## InGa2Al3As6 (P3m1)
HSE results
theoretical band gap: 1.13 eV